DFT results

| compound | space group | system | functional | ¹⁴N Fermi contact hyperfine constant [MHz] | ¹⁴N anisotropic hyperfine constant b (A∥ = a + 2b) [MHz] | e²Qq/h (¹⁴N) [MHz] | Voronoi spin population of the atom [electrons] |
|---|---|---|---|---|---|---|---|
| wurtzite aluminum nitride | P6₃mc | osmium substitutional on aluminum (OsAl), charge -2, spin 3/2, about C3v symmetry, nucleus: N with 3 Al at 1.82 Å and 1 Os at 2.10 Å, 2.1 Å from the atom with the most spin | DD-PBE0 on HSE06 geometries | 0.05 | -0.87 | 1.66 | 0.100 |